First-principles data

## Mg2HfFe9 (R-3m)
r2SCAN results
calculated band gap: 0.0 eV

## Ba6Ga2O (P21/c)
r2SCAN results
plasma frequency: 1.60 eV
rms Fermi velocity: 2.24 ×10⁵ m/s
resistivity times mean free path: 45.6 ×10⁻¹⁶ Ω m²
lowest plasma frequency: 1.45 eV
highest plasma frequency: 1.82 eV
resistivity times mean free path along best axis: 38.2 ×10⁻¹⁶ Ω m²

## Cs3Mo6O2(PO4)2(P2O7)4 (P-1)
r2SCAN+U results
magnetisation: 0.18 T
spin polarisation at Fermi level: 100 %

## Mg3PdGa (Pm)
r2SCAN results
energy of formation: -0.3 eV/atom